First-principles data

[PET-OMat-S (machine-learned potential)] titanium molybdenum germanide (TiMo4Ge3) [I4/mmm], on the lattice of TiRu4Ge3: elastic constant C44 = 116.3 GPa, Poisson's ratio (Hill average) = 0.373, longitudinal speed of sound in a polycrystal = 6.122 km/s, transverse speed of sound in a polycrystal = 2.752 km/s, elastic Debye temperature = 383.3 K